DFT results

Within r2SCAN+rVV10 with HSE06 band edges, N substituting for S in monoclinic barium hexathiohypodiphosphate [P21/c] (4e Wyckoff site, (x, y, z) = (0.14, 0.21, 0.96)) is found to have a zero-phonon line (ZPL) for electron capture at q = 0 of 2.98 eV, a reorganisation energy λ for electron capture by a centre of charge 0 of 1.01 eV, a ⟨ħω⟩ (e⁻ capture, initial q = 0) of 44 meV, a classical energy barrier to non-radiative electron capture by the defect in charge state 0 of 0.95 eV, a peak emission energy E_em for electron capture at charge 0 (if radiative) of 1.96 eV and a spectral width of the emission at room temperature (e⁻ capture, initial q = 0) of 0.60 eV.

Dilute-limit Sn incorporation in γ-titanium aluminide was studied in r2SCAN meta-GGA (remark: it replaces Al; with a chemical potential of -0.74 eV for the replaced atom), where its enthalpy of solution from the pure element equals -0.49 eV.

In the lab, Zn2SnO4 (Fd-3m) shows an electron affinity of 4.1 eV. Within HSE06 hybrid DFT, an inverse spinel zinc orthostannate(110) slab [Imma] (a half-occupied layer of Zn termination above ZnSnO4, from the bulk band edges) is found to have a CBM depth below vacuum of 4.2 eV.

Si on Ga's site in Mg2GaSbN4 [Pmn21] (in equilibrium with the phases into which the crystal would decompose) was studied in r2SCAN with HSE06 band edges, where its E_f(q = +1, E_F = E_VBM) equals -0.96 eV and its E_f(q = 0, E_F = E_VBM) equals 1.65 eV.

Within r2SCAN+U, monoclinic Ag2CrO6P [C2/m] is found to have a volume magnetization μ_0M of 0.096 T.

an orthorhombic B6ScTa4(021) slab [Cmmm] (Sc termination above Ta) was studied in r2SCAN meta-GGA, where its workfunction equals 3.6 eV.

A Be interstitial in monoclinic Be2Se3Zn [Cc] (in the growth limit that most favours this defect) was studied in r2SCAN with HSE06 band edges (remark: further charges may be stable), where its defect formation energy E^f for a mid-gap Fermi level equals 3.01 eV.

Within r2SCAN+rVV10 with HSE06 band edges, Al substituting for Mg in rhombohedral Ga2MgS2Se2 [R-3m] (in the growth limit that most favours this defect) is found to have an E_f(q = +1, E_F = E_VBM) of -1.78 eV, an E_f(q = 0, E_F = E_VBM) of 0.57 eV and an E_f(q = -1, E_F = E_VBM) of 3.57 eV.

Within r2SCAN with HSE06 band edges, Mg substituting for Y in hexagonal yttrium scandate [P63cm] (4b site at fractional coordinates 1/3, 2/3, 0.04, optimal growth conditions for forming this defect) (remark: further charges may be stable) is found to have an E_f(q = +1, E_F = E_VBM) of 1.93 eV, an E_f(q = 0, E_F = E_VBM) of 2.63 eV and an E_f(q = -1, E_F = E_VBM) of 3.65 eV.

H in an interstitial position in orthorhombic perovskite calcium hafnium sulfide was studied in DD-RSH-CAM, where its transition level (1+/1−) above E_v equals 2.22 eV and its transition level (1+/1−) below E_c equals 0.35 eV.

Within r2SCAN with HSE06 band edges, N on Se's site in Cu2Al2TeSe3 [C2] (site 2b at 0 0.76 0.5, in the growth that favours it most) is found to have a defect formation energy E^f for a mid-gap Fermi level of 1.93 eV.

Within r2SCAN+rVV10, a trigonal antimony triiodide(0001) slab (3 I termination above 2 Sb, from the bulk band edges) is found to have an ionization potential (IP) of 6.2 eV.